PtNiSi4 (space group R-3m)
functional: DFT-PBE
formation energy per atom: -0.33 eV/atom

ScInO3 (space group R3c)
functional: DFT (LDA)
remark: doubtful: it includes the strain energy of another functional's geometry
formation energy per atom: -2.87 eV/atom

Cs2PdBr3Cl (space group Amm2)
functional: optB88-vdW
formation energy per atom: -1.53 eV/atom

SbInS2Te (space group Imm2)
functional: DFT-PBE
formation energy per atom: -0.15 eV/atom

K2TaNbSe6 (space group Pmm2)
functional: DFT-PBE
formation energy per atom: -0.80 eV/atom

ordered Ga0.75Al0.25Sb (space group Pc)
functional: SevenNet-l3i5 (machine-learned potential)
formation energy per atom: -0.14 eV/atom

Pt4GeSi3 (space group R3m)
functional: SCAN
remark: doubtful: it includes the strain energy of another functional's geometry
formation energy per atom: -0.61 eV/atom

TiNbGe2Si2 (space group F222)
functional: DFT-r2SCAN
formation energy per atom: -0.42 eV/atom

SrCa2Co2O6 (space group I4/mmm)
functional: PBE+U
formation energy per atom: -2.35 eV/atom

TiNbAl2 (space group Pmmm)
functional: PET-OMat-S (machine-learned potential)
formation energy per atom: -0.37 eV/atom

Mo4S3Se4Te (space group Cm)
functional: PBE+D3(BJ)
formation energy per atom: -0.73 eV/atom

InGa7Sb8 (space group P3m1)
functional: DFT (LDA)
formation energy per atom: -0.10 eV/atom

In2GaSb3 (space group Imm2)
functional: PET-MAD-S 1.6 (machine-learned potential)
formation energy per atom: -0.23 eV/atom

NaTlSe2 (space group I-4m2)
functional: DFT (LDA)
formation energy per atom: -0.27 eV/atom

CsSn4As3 (space group P4/mmm)
functional: DFT (LDA)
formation energy per atom: -0.06 eV/atom

TaNbGe (space group P3m1)
functional: PET-OMAD-S (machine-learned potential)
formation energy per atom: 0.05 eV/atom